Computed values

Q: What does r2SCAN give for Y2Ga3Al3(BO3)8 in P1, triclinic?
A: The effective mass of electrons at an angle of 10° to [11−1] is 1.2 m0, the electron effective mass at 14° from the normal to the ac plane is 2.5 m0 and the electron effective mass m* along a direction tilted 28° from the reciprocal axis a* is 5.0 m0.

Q: What does r²SCAN+rVV10 give for Ba2LaAg5Se6 in C2/m?
A: The electron effective mass me* along the b direction is 0.41 m0, the effective mass of electrons at an angle of 6° to the crystallographic a axis is 0.70 m0 and the electron mass 6° off the ab-plane normal is 9.2 m0.

Task: estimate the r²SCAN+U result for CuMnVO4 in Cmcm, orthorhombic.
Answer: effective electron mass in the c direction 4.8 m0, effective mass of electrons along the crystallographic a axis 11 m0 and electron effective mass me* along the b direction 23 m0

Task: estimate the r2SCAN result for CsGaHP3O10 in P2/c, monoclinic.
Answer: effective mass of electrons at an angle of 6° to [10−1] 0.50 m0, electron effective mass me* along the b direction 0.51 m0 and electron effective mass m* along a direction tilted 21° from the reciprocal axis a* 0.57 m0

Task: estimate the r²SCAN+rVV10 result for CsScS2 in R-3m, rhombohedral.
Answer: in-plane (ab) electron effective mass 0.50 m0 and effective electron mass in the c direction 0.66 m0

Task: estimate the r²SCAN+rVV10 result for C15H11FN2O3S in P-1.
Answer: effective mass of electrons at an angle of 10° to the crystallographic a axis 2.7 m0, effective mass of electrons at an angle of 17° to [01−1] 4.6 m0 and electron effective mass at 27° from the normal to the ac plane 28 m0

Q: What does r²SCAN+rVV10 give for Cs2Ag2CaCl6 in C2/m, monoclinic?
A: The effective mass of electrons at an angle of 9° to the crystallographic a axis is 0.45 m0, the electron effective mass me* along the b direction is 0.46 m0 and the electron mass 9° off the ab-plane normal is 0.60 m0.

Q: What does r²SCAN+rVV10 give for Cs2NiMoSe4 in Fddd, orthorhombic?
A: The effective mass of electrons along the crystallographic a axis is 1.7 m0, the electron effective mass me* along the b direction is 3.4 m0 and the effective electron mass in the c direction is 4.7 m0.

Q: What does r²SCAN+rVV10 give for CaGa2Te4 in Cccm, orthorhombic?
A: The effective mass of electrons along the crystallographic a axis is 0.22 m0, the effective electron mass in the c direction is 0.24 m0 and the electron effective mass me* along the b direction is 0.25 m0.

Q: What does r2SCAN give for Gd3(SeO3)4F in P6_3mc, hexagonal?
A: The in-plane (ab) electron effective mass is 7.7 m0 and the effective electron mass in the c direction is 24 m0.

Q: What does r²SCAN+rVV10 give for C2H5N4O3PZn in P2_1/c, monoclinic?
A: The electron effective mass me* along the b direction is 5.4 m0, the effective mass of electrons at an angle of 10° to the crystallographic a axis is 10 m0 and the electron mass 10° off the ab-plane normal is 39 m0.

Q: What does r²SCAN+rVV10 give for Eu3As2S8 in R-3c, rhombohedral?
A: The in-plane (ab) electron effective mass is 4.5 m0 and the effective electron mass in the c direction is 0.97 m0.

Q: What does r2SCAN give for Y2CF2 in P-3m1?
A: The in-plane (ab) electron effective mass is 0.50 m0 and the effective electron mass in the c direction is 0.94 m0.

Q: What does r²SCAN+U give for K3Zn2MnF9 in P4/mmm, tetragonal?
A: The in-plane (ab) electron effective mass is 0.50 m0 and the effective electron mass in the c direction is 0.67 m0.

Task: estimate the r²SCAN+rVV10 result for TbBiI6 in C2.
Answer: effective mass of electrons at an angle of 4° to [101] 0.57 m0, electron effective mass me* along the b direction 2.4 m0 and effective mass of electrons at an angle of 3° to [10−1] 3.0 m0

Q: What does r²SCAN+rVV10 give for Li2NbBr6 in R-3?
A: The in-plane (ab) electron effective mass is 1.9 m0 and the effective electron mass in the c direction is 9.5 m0.

Q: What does r²SCAN+U give for RbKCoO3 in P2_1/m, monoclinic?
A: The electron effective mass me* along the b direction is 0.96 m0 and the electron effective mass in a direction tilted 7 degrees from the c axis is 24 m0.

Task: estimate the r²SCAN+rVV10 result for SmPaSe4 in C2/m, monoclinic.
Answer: electron effective mass me* along the b direction 2.7 m0 and effective electron mass in the c direction 4.9 m0

Q: What does r²SCAN+rVV10 give for NpSnCl5 in P2_1/m, monoclinic?
A: The electron effective mass me* along the b direction is 0.98 m0 and the effective mass of electrons along the crystallographic a axis is 1.8 m0.

Q: What does r²SCAN+rVV10 give for C4H5O3F3 in P-1?
A: The effective mass of electrons at an angle of 9° to [101] is 5.9 m0 and the effective mass of electrons at an angle of 17° to [10−1] is 20 m0.

Task: estimate the r²SCAN+rVV10 result for Rb2MgNp2Se6 in C2/m.
Answer: effective mass of electrons along the crystallographic a axis 17 m0 and electron effective mass me* along the b direction 18 m0

Q: What does r²SCAN+U+rVV10 give for CrH2P3O10·2H2O in P2/c, monoclinic?
A: The effective electron mass in the c direction is 14 m0 and the electron effective mass me* along the b direction is 15 m0.

Task: estimate the r2SCAN result for Na2ZnSiO4 (sodium zinc orthosilicate) in Pna2_1, orthorhombic.
Answer: effective mass of electrons along the crystallographic a axis 0.43 m0, electron effective mass me* along the b direction 0.45 m0 and effective electron mass in the c direction 0.45 m0

Task: estimate the r²SCAN+rVV10 result for K3Er2ScSe6 in C2/m.
Answer: electron effective mass me* along the b direction 0.53 m0, effective mass of electrons at an angle of 3° to the crystallographic a axis 0.55 m0 and electron mass 3° off the ab-plane normal 0.93 m0

Task: estimate the r²SCAN+U result for InGaCr2O6 in R3.
Answer: in-plane (ab) electron effective mass 1.6 m0 and effective electron mass in the c direction 2.4 m0

Q: What does r2SCAN give for AgPdIrF6 in P4_2nm, tetragonal?
A: The in-plane (ab) electron effective mass is 26 m0 and the effective electron mass in the c direction is 14 m0.

Task: estimate the r²SCAN+rVV10 result for K2SrCdP2 in Pmc2_1, orthorhombic.
Answer: effective mass of electrons along the crystallographic a axis 0.14 m0, effective electron mass in the c direction 0.22 m0 and electron effective mass me* along the b direction 0.26 m0

Q: What does r²SCAN+rVV10 give for KLi2SbCl6 in R-3, rhombohedral?
A: The in-plane (ab) electron effective mass is 0.96 m0 and the effective electron mass in the c direction is 11 m0.

Q: What does r²SCAN+rVV10 give for Na2CeMgSe4 in P2/m, monoclinic?
A: The electron effective mass me* along the b direction is 12 m0.

Q: What does r2SCAN give for NaLi3Ti2O6 in C2/m?
A: The effective mass of electrons at an angle of 4° to the crystallographic a axis is 1.9 m0, the electron effective mass me* along the b direction is 3.2 m0 and the electron mass 4° off the ab-plane normal is 5.0 m0.

Q: What does r²SCAN+U give for Na3Cr(PO4)2 in C2/m, monoclinic?
A: The electron effective mass me* along the b direction is 9.4 m0.

Task: estimate the r2SCAN result for Np2H2SeS in P-3m1, trigonal.
Answer: in-plane (ab) electron effective mass 0.42 m0 and effective electron mass in the c direction 0.39 m0